compound & symmetry & theory & result \\
\hline
Ti$_{5}$Mn$_{4}$Ga & P4/mmm, no. 123 & DFT-r2SCAN & d ln M/d ln V 5.20; bulk modulus (K) 107 GPa \\
RbTa$_{3}$O$_{6}$(TeO$_{3}$)$_{2}$ & Pbcm, no. 57 & r2SCAN shifted to the HSE06 gap & static refractive index n(0) 2.05; high-frequency dielectric constant 4.20; real refractive index (589 nm) 2.10; long-wavelength refractive-index anisotropy 0.099; birefringence Δn at 589 nm 0.109; Abbe number V$_{d}$ 27 \\
Sc$_{3}$Ag$_{2}$In$_{4}$ & C2/m, no. 12 & DFT-r2SCAN & E$_{f}$ -0.4 eV atom⁻¹ \\
Pt$_{7}$Cu$_{3}$ & C2/m, no. 12 & DFT-r2SCAN & average interband ε₂ between 800 and 2500 nm 79 \\